Relaxed structures from a DFT study of the In vacancy at the In core of the 30° Shockley partial in InP (F-43m)

They can include metastable forms and reference structures, such as a clean host or a free molecule. Learned potentials proposed many of the starting structures, and made any amorphous part.

The defect in the dipole's cell (In287P288, charge +1), relaxed in r2SCAN:
575
Lattice="22.3452 -20.4671 0.9988 21.172 20.4671 -0.9253 0 0 16.707" pbc="T T T"
P 13.004 9.787 -0.392
In 29.914 10.631 -0.338
In 15.425 10.651 -0.283
P 15.444 13.222 -0.29
P 17.897 6.39 -0.212
P 25.149 6.372 -0.165
In 20.316 7.229 -0.171
In 27.551 7.229 -0.228
P 20.283 9.785 -0.205
P 27.514 9.781 -0.246
In 22.698 10.628 -0.197
P 22.696 13.185 -0.176
In 25.103 14.033 -0.206
In 17.872 14.06 -0.202
P 22.816 2.966 -0.068
In 17.975 3.838 -0.131
In 25.218 3.816 -0.085
P 17.933 16.625 -0.14
P 25.125 16.589 -0.134
In 20.364 17.479 -0.097
P 13.528 -0.48 0.146
P 27.76 -0.458 0.119
P 20.561 -0.428 0.071
In 15.868 0.442 0.052
In 22.971 0.414 0.074
P 18.303 -3.827 0.214
P 25.576 -3.849 0.236
In 20.712 -2.981 0.189
In 13.552 -3.035 0.293
In 27.995 -3.005 0.276
P 30.522 -7.242 0.415
P 32.953 -3.767 0.41
In 11.177 -6.567 0.476
In 32.937 -6.344 0.509
P 11.228 -4.052 0.488
P 8.74 -7.292 0.616
In 6.345 -3.013 0.727
In 35.395 -2.994 0.76
P 6.385 -0.449 0.861
P 35.667 -0.424 1.007
P 42.856 -0.423 1.037
In 40.434 0.433 1.038
In 4.049 0.464 0.97
P 4.404 2.997 1.226
In 6.857 3.826 1.297
In 33.458 0.649 1.393
In 35.948 3.901 1.4
P 6.918 6.382 1.421
P 35.964 6.444 1.512
P 9.973 -0.639 1.628
P 33.529 3.133 1.645
In 9.357 7.195 1.625
P 11.895 2.919 1.723
In 31.153 7.266 1.711
P 31.137 9.814 1.737
In 11.791 10.657 1.68
P 14.245 6.382 1.778
P 16.647 9.797 1.816
In 14.306 3.824 1.859
In 28.816 3.84 1.901
P 21.529 6.377 1.927
P 28.762 6.394 1.862
In 16.668 7.235 1.862
In 23.94 7.222 1.921
P 23.904 9.779 1.891
In 19.069 10.64 1.876
In 26.312 10.626 1.85
P 19.08 13.201 1.888
P 26.304 13.182 1.87
In 21.498 14.049 1.915
P 19.193 2.977 1.982
P 26.43 2.969 2.016
In 21.605 3.822 2.01
P 21.552 16.609 1.985
In 23.967 17.469 1.975
In 12.245 0.407 2.147
P 19.5 -17.484 2.228
In 21.916 -16.623 2.206
P 16.963 -0.425 2.202
P 24.187 -0.443 2.181
P 31.36 -0.442 2.189
In 19.368 0.428 2.166
In 26.58 0.421 2.187
P 21.996 -14.065 2.312
In 24.414 -13.215 2.329
In 21.996 -6.392 2.349
P 21.934 -3.836 2.285
In 17.109 -2.979 2.308
In 24.348 -2.997 2.306
In 17.2 -13.187 2.359
P 24.441 -10.655 2.371
P 17.2 -10.635 2.408
In 19.61 -9.791 2.365
In 26.863 -9.812 2.425
P 26.858 -7.25 2.404
P 19.584 -7.235 2.358
In 14.754 -6.402 2.441
P 14.714 -3.846 2.408
P 29.248 -3.839 2.4
In 29.281 -6.404 2.484
In 9.961 -3.105 2.47
In 31.678 -2.987 2.457
P 31.723 -10.696 2.576
In 12.374 -9.816 2.553
P 12.358 -7.267 2.601
P 34.154 -7.233 2.622
In 7.535 -6.444 2.712
In 36.585 -6.404 2.801
P 7.558 -3.892 2.766
In 7.816 0.425 2.793
P 36.633 -3.832 2.859
In 39.078 -3.002 2.959
P 2.933 -0.436 3.066
P 39.256 -0.437 3.146
In 0.536 0.435 3.091
In 36.892 0.487 3.134
P 8.133 2.924 3.371
P 37.083 3.018 3.496
In 34.781 7.264 3.626
In 10.592 3.719 3.749
P 10.582 6.303 3.737
In 32.338 3.917 3.777
P 32.368 6.45 3.795
In 13 7.206 3.849
P 13.003 9.78 3.789
In 29.931 10.645 3.836
P 27.527 9.79 3.932
In 15.427 10.635 3.899
P 15.448 13.203 3.901
P 15.533 2.971 3.987
P 29.998 2.996 4.028
P 17.888 6.379 3.964
P 25.156 6.379 4.014
In 20.308 7.226 4.005
In 27.558 7.236 3.952
P 20.282 9.786 3.968
In 22.697 10.635 3.978
P 22.707 13.196 3.996
In 17.875 14.044 3.98
In 25.118 14.052 3.968
P 17.931 16.607 4.049
P 25.181 16.615 4.037
P 22.829 2.97 4.111
In 17.959 3.821 4.051
In 25.229 3.825 4.097
In 20.357 17.464 4.084
P 20.602 -0.434 4.249
P 23.114 -17.478 4.292
In 18.329 -16.609 4.331
In 25.54 -16.618 4.315
P 27.803 -0.454 4.297
In 15.673 0.426 4.252
In 22.997 0.42 4.262
In 30.163 0.465 4.261
P 18.384 -14.052 4.44
P 25.62 -14.062 4.422
In 20.797 -13.202 4.406
P 23.211 -7.24 4.445
In 18.38 -6.393 4.45
P 18.325 -3.838 4.39
P 25.578 -3.844 4.413
In 20.728 -2.988 4.369
P 13.23 -0.436 4.372
In 28.046 -13.22 4.5
P 28.083 -10.657 4.525
P 20.812 -10.643 4.452
In 16.001 -9.799 4.509
In 23.228 -9.798 4.455
P 15.976 -7.248 4.512
In 25.631 -6.404 4.481
In 13.479 -2.987 4.475
In 28 -3.01 4.465
P 13.6 -10.663 4.605
In 30.512 -9.817 4.645
P 30.521 -7.242 4.594
P 32.962 -3.773 4.605
In 11.114 -6.36 4.663
In 32.943 -6.365 4.691
P 11.059 -3.769 4.681
P 8.736 -7.268 4.793
In 6.428 -3.004 4.894
In 35.415 -3.012 4.957
P 6.716 -0.442 4.983
In 4.266 0.424 5.105
P 35.703 -0.438 5.247
P 42.845 -0.44 5.23
In 40.461 0.442 5.259
P 4.435 2.978 5.388
In 6.877 3.809 5.453
In 35.979 3.93 5.629
P 6.927 6.372 5.584
P 35.976 6.463 5.715
In 33.557 0.66 5.844
In 9.36 7.195 5.795
P 11.844 2.884 5.93
P 33.563 3.146 5.893
In 31.161 7.259 5.908
P 31.14 9.806 5.91
In 11.792 10.657 5.859
In 14.277 3.793 6.048
P 14.23 6.358 5.96
P 28.767 6.393 6.043
In 16.656 7.219 6.039
P 16.644 9.782 5.997
In 26.308 10.622 6.024
P 26.295 13.176 6.05
In 28.814 3.844 6.129
P 21.529 6.378 6.101
In 23.939 7.222 6.098
P 23.9 9.778 6.066
In 19.066 10.63 6.053
P 19.085 13.191 6.067
In 21.502 14.045 6.089
In 23.974 17.476 6.134
P 19.199 2.978 6.155
P 26.435 2.962 6.199
In 21.611 3.823 6.185
P 21.561 16.606 6.157
P 16.983 -0.433 6.302
In 19.381 0.428 6.309
P 19.502 -17.475 6.414
In 21.919 -16.613 6.387
P 24.211 -0.44 6.369
P 31.4 -0.436 6.407
In 26.611 0.414 6.386
P 21.994 -14.056 6.489
In 17.216 -13.178 6.548
In 24.411 -13.202 6.508
P 24.442 -10.644 6.547
In 19.614 -9.786 6.548
P 19.586 -7.231 6.543
In 21.999 -6.389 6.531
P 14.714 -3.856 6.534
P 21.94 -3.833 6.47
In 17.108 -2.986 6.465
In 24.354 -2.994 6.49
P 17.203 -10.628 6.596
In 26.865 -9.806 6.606
P 26.861 -7.244 6.582
In 14.76 -6.411 6.599
P 29.252 -3.836 6.584
In 12.107 0.4 6.566
In 12.378 -9.829 6.689
P 12.361 -7.281 6.689
In 29.285 -6.405 6.667
In 31.683 -3.003 6.662
P 31.724 -10.696 6.752
P 34.155 -7.232 6.808
In 7.527 -6.458 6.899
In 9.925 -3.103 6.909
In 36.59 -6.411 6.989
P 7.526 -3.91 6.985
P 36.639 -3.84 7.054
In 39.085 -3.008 7.148
P 2.98 -0.428 7.16
In 0.583 0.438 7.225
In 7.673 0.441 7.217
P 39.283 -0.444 7.348
In 36.926 0.487 7.401
P 8.087 2.96 7.571
P 9.928 -0.63 7.734
P 37.102 3.02 7.703
In 34.779 7.294 7.833
In 10.559 3.738 7.945
P 10.573 6.317 7.916
P 32.376 6.448 7.991
In 12.995 7.211 8.026
P 13.002 9.785 7.968
In 29.917 10.623 8.011
In 32.368 3.91 8.058
P 17.895 6.391 8.141
In 27.551 7.224 8.139
P 20.28 9.786 8.148
P 27.515 9.776 8.107
In 15.428 10.634 8.077
P 15.453 13.201 8.086
In 25.1 14.035 8.146
P 15.56 2.975 8.159
P 30.02 2.994 8.229
In 17.973 3.838 8.222
P 25.15 6.37 8.19
In 20.313 7.23 8.182
In 22.694 10.63 8.156
P 22.693 13.187 8.176
In 17.881 14.042 8.158
P 17.951 16.602 8.228
P 25.122 16.591 8.218
P 22.826 2.967 8.289
In 25.229 3.815 8.285
In 20.377 17.471 8.261
P 20.577 -0.424 8.43
In 15.864 0.442 8.405
In 22.993 0.415 8.447
P 23.127 -17.475 8.462
In 18.344 -16.605 8.529
In 25.554 -16.618 8.476
In 20.716 -2.978 8.546
P 13.525 -0.481 8.498
P 27.848 -0.446 8.489
In 30.22 0.468 8.526
P 25.626 -14.06 8.588
P 18.393 -14.049 8.626
In 20.804 -13.198 8.59
P 20.82 -10.641 8.631
In 23.234 -9.795 8.637
P 23.219 -7.237 8.623
In 18.37 -6.382 8.629
P 18.307 -3.825 8.568
P 25.589 -3.837 8.592
In 13.55 -3.037 8.646
In 28.056 -13.229 8.668
P 28.087 -10.662 8.701
In 15.991 -9.785 8.693
P 15.96 -7.231 8.694
In 25.638 -6.397 8.661
In 28.012 -3.003 8.66
P 13.579 -10.622 8.789
In 30.513 -9.816 8.824
P 30.523 -7.24 8.776
In 11.176 -6.569 8.827
P 11.226 -4.053 8.84
P 32.967 -3.764 8.801
In 32.944 -6.354 8.878
P 8.74 -7.3 8.964
In 6.342 -3.011 9.078
In 35.427 -2.993 9.153
P 6.382 -0.447 9.212
In 4.046 0.466 9.32
P 42.926 -0.434 9.397
In 40.532 0.44 9.438
P 35.727 -0.441 9.466
P 4.401 2.999 9.577
In 6.855 3.827 9.649
P 6.918 6.383 9.774
In 35.993 3.905 9.86
P 35.983 6.45 9.897
P 9.969 -0.639 9.978
In 9.356 7.196 9.98
In 11.789 10.665 10.039
P 11.893 2.918 10.076
P 14.244 6.38 10.132
In 31.156 7.271 10.096
P 31.137 9.818 10.088
P 33.583 3.14 10.155
In 14.304 3.823 10.212
P 28.768 6.387 10.221
In 16.667 7.231 10.218
P 16.648 9.791 10.178
P 23.902 9.78 10.242
In 19.069 10.635 10.234
In 26.31 10.628 10.201
P 26.302 13.183 10.221
P 19.192 2.978 10.333
In 28.835 3.834 10.344
P 21.527 6.379 10.278
In 23.938 7.224 10.275
P 19.084 13.195 10.252
In 21.5 14.046 10.272
P 21.555 16.605 10.347
In 23.969 17.468 10.332
In 33.67 0.645 10.402
P 26.447 2.962 10.378
In 21.605 3.824 10.362
P 24.245 -0.431 10.541
In 12.241 0.406 10.499
In 19.366 0.429 10.516
P 19.52 -17.474 10.603
In 21.933 -16.616 10.566
P 21.946 -3.827 10.638
P 16.962 -0.423 10.553
In 26.662 0.416 10.59
P 22.005 -14.058 10.668
In 17.214 -13.177 10.732
In 24.422 -13.208 10.684
P 24.447 -10.648 10.725
In 19.617 -9.783 10.722
P 19.592 -7.228 10.712
In 22.004 -6.384 10.705
In 17.109 -2.977 10.661
In 24.36 -2.986 10.667
P 31.43 -0.42 10.663
P 17.208 -10.627 10.767
In 26.868 -9.805 10.781
P 26.864 -7.242 10.76
In 14.755 -6.4 10.795
In 29.286 -6.392 10.848
P 14.713 -3.844 10.761
P 29.259 -3.827 10.771
In 9.959 -3.104 10.822
P 31.723 -10.695 10.932
In 12.375 -9.812 10.91
In 31.693 -2.984 10.874
P 12.358 -7.264 10.952
P 34.151 -7.225 10.994
In 7.533 -6.443 11.059
P 7.556 -3.891 11.117
In 7.812 0.425 11.146
In 36.584 -6.399 11.168
P 36.637 -3.841 11.245
In 39.084 -3.015 11.32
P 2.952 -0.439 11.426
P 39.36 -0.464 11.507
In 0.561 0.436 11.466
In 36.995 0.401 11.653
P 8.132 2.924 11.724
P 37.121 2.985 11.916
In 34.773 7.282 12.006
In 10.591 3.719 12.103
P 10.582 6.303 12.091
P 13.003 9.781 12.143
P 32.366 6.469 12.167
In 12.999 7.207 12.202
In 29.926 10.656 12.184
P 15.532 2.971 12.339
P 17.889 6.378 12.32
In 27.557 7.239 12.31
P 20.283 9.785 12.326
P 27.525 9.793 12.281
In 15.425 10.638 12.257
In 22.698 10.635 12.333
P 15.449 13.202 12.262
In 17.873 14.046 12.341
In 25.12 14.052 12.323
P 30.052 2.986 12.416
In 17.958 3.82 12.403
In 32.422 3.932 12.351
P 25.155 6.379 12.363
In 20.308 7.226 12.36
P 22.709 13.195 12.353
P 17.93 16.604 12.417
P 25.182 16.614 12.394
In 20.353 17.461 12.444
P 22.828 2.971 12.458
In 25.229 3.824 12.451
P 20.604 -0.432 12.593
In 15.67 0.426 12.603
In 23.001 0.42 12.6
P 23.123 -17.475 12.653
In 18.327 -16.606 12.713
In 25.546 -16.616 12.672
P 18.327 -3.834 12.742
In 20.73 -2.985 12.72
P 13.228 -0.434 12.724
P 27.931 -0.41 12.689
P 25.624 -14.059 12.777
P 18.4 -14.048 12.804
In 20.806 -13.195 12.765
P 20.82 -10.637 12.808
In 23.235 -9.789 12.811
P 23.221 -7.23 12.799
In 18.383 -6.388 12.804
In 25.642 -6.388 12.838
P 25.596 -3.828 12.767
In 13.478 -2.985 12.827
In 28.016 -2.968 12.843
In 28.049 -13.216 12.854
P 28.087 -10.653 12.879
In 16.005 -9.791 12.868
P 15.979 -7.241 12.866
In 30.376 0.465 12.873
P 13.604 -10.646 12.96
In 30.513 -9.806 13
P 30.527 -7.234 12.95
In 11.114 -6.356 13.015
P 11.058 -3.765 13.033
P 32.971 -3.738 12.998
P 8.734 -7.259 13.141
In 32.937 -6.31 13.056
In 6.429 -3.005 13.248
In 35.413 -2.796 13.273
P 6.721 -0.443 13.34
P 35.309 -0.249 13.405
In 4.272 0.424 13.469
P 42.863 -0.446 13.599
In 40.478 0.427 13.648
P 4.438 2.978 13.745
In 6.879 3.81 13.808
P 6.929 6.373 13.938
In 35.805 3.9 13.987
P 35.972 6.449 14.068
In 9.361 7.198 14.148
P 33.573 2.771 14.235
In 11.792 10.668 14.21
P 11.844 2.884 14.284
P 14.232 6.358 14.313
In 31.151 7.296 14.258
P 31.132 9.838 14.262
In 14.277 3.793 14.401
P 28.765 6.396 14.391
In 16.657 7.22 14.395
In 23.94 7.222 14.449
P 16.645 9.783 14.353
P 23.902 9.778 14.419
In 19.067 10.631 14.41
In 26.31 10.623 14.377
P 19.086 13.192 14.426
P 26.297 13.177 14.404
In 21.502 14.045 14.446
P 19.197 2.978 14.506
P 26.428 2.965 14.546
In 21.608 3.823 14.533
In 28.82 3.837 14.48
P 21.53 6.378 14.454
P 21.561 16.604 14.516
In 23.974 17.475 14.491
In 21.925 -16.613 14.749
P 16.981 -0.432 14.652
P 24.193 -0.441 14.708
In 19.378 0.428 14.653
In 26.593 0.411 14.701
P 19.521 -17.484 14.778
P 22.001 -14.056 14.846
P 21.937 -3.834 14.822
In 17.108 -2.984 14.816
In 24.351 -2.994 14.838
In 17.2 -13.186 14.901
In 24.415 -13.199 14.863
P 17.204 -10.631 14.95
P 24.446 -10.641 14.901
In 19.612 -9.787 14.901
P 19.586 -7.231 14.896
P 26.87 -7.236 14.936
In 21.999 -6.39 14.883
P 14.714 -3.852 14.887
P 29.282 -3.812 14.936
P 31.787 -0.251 14.91
In 12.109 0.401 14.921
In 12.375 -9.815 15.041
In 26.868 -9.798 14.958
P 12.361 -7.269 15.041
In 14.761 -6.406 14.952
In 29.293 -6.374 15.016
In 31.671 -2.789 15.007
P 31.726 -10.693 15.104
P 34.153 -7.225 15.153
In 7.528 -6.457 15.253
In 36.573 -6.36 15.32
P 7.528 -3.909 15.339
In 9.927 -3.103 15.263
P 36.612 -3.79 15.358
In 39.053 -2.967 15.49
P 2.978 -0.429 15.523
In 36.692 0.473 15.486
In 0.578 0.434 15.596
In 7.677 0.441 15.573
P 39.14 -0.403 15.658
P 8.089 2.96 15.926
P 37.074 2.986 16.005
P 9.932 -0.63 16.091
In 32.399 3.901 16.159
In 34.753 7.301 16.153
In 10.561 3.739 16.299
P 10.575 6.318 16.269
P 32.357 6.452 16.321
In 12.997 7.213 16.378
P 15.562 2.975 16.513
P 30.032 2.979 16.556
In 30.134 0.397 16.684
P 23.132 -17.479 16.822
In 25.556 -16.619 16.834
In 18.298 -16.623 16.86
P 25.627 -14.062 16.943
In 20.793 -13.207 16.94
P 18.386 -14.064 16.972
In 28.056 -13.229 17.021
P 20.815 -10.649 16.983
In 15.987 -9.785 17.04
In 23.228 -9.802 16.988
P 15.959 -7.23 17.046
P 23.213 -7.245 16.976
In 18.368 -6.384 16.981
In 25.631 -6.405 17.01
P 28.087 -10.663 17.053
P 13.575 -10.614 17.138
In 30.512 -9.815 17.173
